First-principles data

Compound & Symmetry & Case & Theory & Result \\
\hline
triclinic Cu2GeTe3 & P1 & - & r2SCAN+rVV10 & ⟨V_Bader⟩(Cu) 16.7 Å3; ⟨V_Bader⟩(Ge) 21.6 Å3; ⟨V_Bader⟩(Te) 34.5 Å3 \\
YMg14Ti & Pm & - & r2SCAN meta-GGA & d ln μ/d ln V of the magnetic moment μ 0.77; bulk modulus 40.3 GPa \\
ζ-Cu10Sb3 & - & 121Sb nuclear gamma resonance (NGR) spectrum & r2SCAN meta-GGA & Sb isomer shift relative to InSb 0.91 mm/s; Mössbauer quadrupole coupling of antimony -1.97 mm/s; antimony electric field gradient (Vzz) 4.49 ×10²¹ V/m²; EFG asymmetry (Sb) 0.80 \\
monoclinic Ag3As2O8 & P21/c & - & HSE06 hybrid DFT & calculated minimum direct energy gap 1.82 eV \\